With r2SCAN0, we obtain for Br on the Te site (next to 3 Sc) in trigonal Sc2GeSb2Te7 (P-3m1) (1 in 21) (remark: doubtful) a net spin magnetic moment per cell of 0.500 Bohr magnetons and a highest spin magnetic moment among all atomic sites of 0.102 Bohr magnetons.
With DFT (r2SCAN), we obtain for the (100) surface plane of tetragonal Ta4Ru (I4/m) (10.8 Å film) a density of electronic states g(E) within roughly 0.2 eV on either side of the Fermi level of 0.666 states/eV per atom.
Calculations on neutral Mo on the Cu site in tetragonal TiMoCu (P4/nmm) (24-atom cell, from the pure elements) with PET-OMAD-S (machine-learned potential) yield a formation energy of 1.06 eV.
With DFT-PBEsol, we obtain for a neutral vacancy on the Ag sublattice (4-fold site) in tetragonal BaAg2GaGe (P4/nmm) (30-atom cell, from the pure elements) a formation energy of 1.07 eV.
With DFT-PBEsol, we obtain for Pb on the Na site (next to 3 F and 3 O) in triclinic Na2BSO4F3 (P-1) (1 in 8) a substitution energy E_sub of 4.48 eV.
Calculations on monoclinic Mo6C5 (C2/m) with DFT (LDA) yield a calculated band gap of 0.00 eV.
With hybrid DFT (HSE06), we obtain for a neutral Cr vacancy in CrCo2Zn2 (I4/mmm) (25-atom cell) a density of electronic states g(E) within roughly 0.4 eV on either side of the Fermi level of 0.484 states/eV per atom.
With HSEsol, we obtain for monoclinic CuZnGaS3 (Cm) a transverse acoustic velocity v_T in polycrystalline form of 2.917 km s⁻¹ and a θ_D from the mean sound velocity of 366.0 K.
With PBEsol+SOC, we obtain for monoclinic Ir4In3Sn3 (P2/m) (remark: doubtful: it includes the strain energy of another functional's geometry) a formation energy from the elements of -0.15 eV per atom.
With hybrid DFT (HSE06), we obtain for tetragonal LaPdNiSb2 (P4/nmm) (remark: doubtful: it includes the strain energy of another functional's geometry) a formation energy from the elements of -0.99 eV per atom.
Calculations on WCo4Al (P-3m1) with EAM (force field) yield an average volume per atom of 13.1 Å³/atom.
Calculations on trigonal MnPbTeO6 (P312) with PBEsol+DMFT (remark: not the ground state) yield a largest long-lived d-shell local moment in the paramagnetic state of 2.964 Bohr magnetons and a largest instantaneous d-shell moment m_inst of 3.163 Bohr magnetons.